Computed values

We ran ωB97M-V//r2SCAN+rVV10 with a CCSD(T) cluster correction on the reaction CH3* → CH2* + H* (decomposition of an adsorbed fragment; the group's H moves to a surface Si atom that is two bonds from its site) at two neighbouring atoms of a step's edge (Si-CH3 and bare Si) on otherwise H-covered 4H-SiC(000-1) with bilayer steps (2.62 nm² cell) (remark: r2SCAN+rVV10 missed its lab check on barriers) and found that its energy barrier is 1.54 eV and its barrier for the reverse reaction is 1.11 eV.

We ran transition-state theory on CCSD(T)//PBE0-D3(BJ) on the gas-phase reaction S(OMe)2 → SH(OMe) + HCHO (remark: not checked against measurements) and found that its base-10 logarithm of the high-pressure limiting rate constant (in s⁻¹) at 200 °C is -22.8, its base-10 logarithm of the high-pressure limiting rate constant (in s⁻¹) at 300 °C is -16.4 and its base-10 logarithm of the high-pressure limiting rate constant (in s⁻¹) at 400 °C is -12.0.

We ran rev-vdW-DF2//r2SCAN+rVV10 on AlCl3 adsorbed on amorphous Si3N4 with 4.3 NH2 and 4.3 NH per nm² (coverage 0.86 per nm², intact) (remark: not checked against measurements; one small patch, and a learned potential made the glass; counts from the monomer, though the vapour can be largely dimers; the surface is metastable, as it has a lower form) and found that its ΔE_ads (negative means binding) is -2.34 eV.

When an unsaturated bond on a Ge atom bonded to three other Ge atoms, close to the interface of GeO2 on Ge(001) (1.5 Å into the Ge from interface 2, total charge +1, reaction: Ge-H → bare Ge + H in a nearby bond) is calculated with HSE06 + transition-state theory with a kT/h prefactor (remark: one path at one site in one model; a carrier stays in the bands, so the reacting atoms have another charge; not checked against measurements), the log10(kf/s⁻¹) with zero-point energy correction at 125 °C is -12.2, the log10(kf/s⁻¹) with zero-point energy correction at 400 °C is -1.7, the log10 of the reverse-reaction rate per second with zero-point vibrational energy correction, 125 °C is 5.6 and the log10 of the reverse-reaction rate per second with zero-point vibrational energy correction, 400 °C is 8.8.

We ran r2SCAN+rVV10 on an N atom (bonded to N, and to Ta of the surface) of intact adsorbed N2O on distorted form of the adsorbate-free c-TaN(100) surface (coverage = 0.65/nm2) (remark: the thin slab distorts; the surface is metastable, as it has a lower form; at best metastable, as a reacted form is lower) and found that its N–N bond length is 1.37 Å, its interatomic distance of the N-Ta bond (adsorbate to substrate) is 1.89 Å and its height above the topmost non-hydrogen atom of the adsorbate-free surface is 1.7 Å.

When gaseous Te(OH) (name: hydroxotellurium) is calculated with ωB97M-V//ωB97X-D3(BJ), the tellurium 5p content of the orbital vacated by vertical electron removal is 95 % and the rms radius of the orbital vacated by ionization without geometry relaxation is 1.6 Å.

When splitting of SiH3OC(CH3)(CHC(CH3)(O))* on Rh(111) into co-product adsorbates acetylacetonate (acac*) and SiH3* (acac: acetylacetonate) is calculated with harmonic transition-state theory on rev-vdW-DF2 (remark: this method missed its lab check on barriers; a lower, chelated state may have been missed; the barrier may be far too high, as the path may not begin at the reactant's lowest pose; it probably has a faster way to split; no saddle was found on the path; a reactant or product has no intact minimum; further bonds break past the saddle), the log10(kf/s⁻¹) at 200 °C is 3.9, the log10(kf/s⁻¹) at 300 °C is 5.9 and the log10(kf/s⁻¹) at 400 °C is 7.2.

We ran a mean-field microkinetic model on r2SCAN+rVV10//rev-vdW-DF2 (worse than guessing on published processes) on thermal ABC-type ALD of MoSi2 (A = MoF5, B = SiH4, C = H2) on Si-terminated tetragonal MoSi2(112) (doses: 10 Pa for 2 s then 100 Pa for 10 s then 100 Pa for 10 s, with 5 s purges) (remark: this model missed its lab check; growth from the precursor alone may be false; saturation is unsure, as dense layers rebuild the surface; no growth of MoSi2; that may be false, as this functional puts deposition too far uphill; not yet steady) and found that its net Mo GPC at 100 °C is 0.075 atoms/nm² and its net Si GPC at 100 °C is 0.00 atoms/nm².